DFT (r2SCAN) run on crystalline Ti3HfN4 deposited on amorphous HfO2, interfacial oxygen 2 nm⁻² (remark: a learned potential made the glass; this method failed its lab check) finished: effective gate work function φm,eff = 4.168 eV
DFT (r2SCAN) run on In3Al deposited on amorphous Al2O3 (remark: a learned potential made the glass; this method failed a lab check: effective work function on HfO₂) finished: effective gate work function φm,eff = 3.773 eV
DFT (r2SCAN) run on crystalline Cu deposited on amorphous HfSiO4 (remark: a learned potential made the glass; this method failed its lab check) finished: effective gate work function φm,eff = 4.870 eV
DFT (r2SCAN) run on crystalline Nb3Au deposited on amorphous HfSiO4 (remark: a learned potential made the glass; this method failed its lab check) finished: effective gate work function φm,eff = 4.176 eV
DFT (r2SCAN) run on Re3Rh on amorphous ZrO2 (remark: a learned potential made the glass; this method failed a lab check: effective work function on HfO₂) finished: effective gate work function φm,eff = 4.284 eV
DFT (r2SCAN) run on crystalline WYN2 deposited on amorphous HfO2, interfacial oxygen 4.5 nm⁻² (remark: a learned potential made the glass; this method failed its lab check) finished: effective gate work function φm,eff = 3.906 eV
DFT (r2SCAN) run on crystalline Be deposited on amorphous HfO2, interfacial oxygen 7 nm⁻² (remark: a learned potential made the glass; this method failed its lab check) finished: effective gate work function φm,eff = 3.285 eV
DFT (r2SCAN) run on crystalline NbWC2 deposited on amorphous HfO2, interfacial oxygen 2 nm⁻² (remark: a learned potential made the glass; this method failed its lab check) finished: effective gate work function φm,eff = 4.944 eV
DFT (r2SCAN) run on crystalline W3ScN4 deposited on amorphous HfO2, interfacial oxygen 7 nm⁻² (remark: a learned potential made the glass; this method failed its lab check) finished: effective gate work function φm,eff = 4.990 eV
DFT (r2SCAN) run on Mn3Co on amorphous HfO2 (remark: a learned potential made the glass; this method failed a lab check: effective work function on HfO₂) finished: effective gate work function φm,eff = 4.151 eV
DFT (r2SCAN) run on crystalline Ag3Ni deposited on amorphous ZrO2, interfacial oxygen 4.5 nm⁻² (remark: a learned potential made the glass; this method failed its lab check) finished: effective gate work function φm,eff = 5.413 eV
DFT (r2SCAN) run on crystalline Ir3Zr deposited on amorphous ZrO2, interfacial oxygen 4.5 nm⁻² (remark: a learned potential made the glass; this method failed its lab check) finished: effective gate work function φm,eff = 4.553 eV
DFT (r2SCAN) run on Lu3Cd deposited on amorphous ZrO2 (remark: a learned potential made the glass; this method failed a lab check: effective work function on HfO₂) finished: effective gate work function φm,eff = 3.621 eV
DFT (r2SCAN) run on crystalline Hf3Re on amorphous HfO2 with 2 O/nm² between them (remark: a learned potential made the glass; this method failed its lab check) finished: effective gate work function φm,eff = 3.515 eV
DFT (r2SCAN) run on crystalline Mo3V deposited on amorphous Al2O3, interfacial oxygen 4.5 nm⁻² (remark: a learned potential made the glass; this method failed its lab check) finished: effective gate work function φm,eff = 4.209 eV
DFT (r2SCAN) run on largely disordered CdHf deposited on amorphous HfSiO4, interfacial oxygen 7 nm⁻² (remark: a learned potential made the glass; this method failed its lab check) finished: effective gate work function φm,eff = 3.879 eV